Calculated properties

Measurements on unstrained HgS (cinnabar (alpha), P3121) find a band gap of 2.1 eV (direct). At the r2SCAN0 level, HgS (space group Pmmn) (on the lattice of HgSe) shows a calculated smallest direct gap of 1.484 eV. According to HSE06, LaZr$_3$ (space group Pmm2) has a density of states within about 0.2 eV of the Fermi level of 0.924 states/eV per atom and a mean Fermi velocity of 2.940 10⁵ m/s.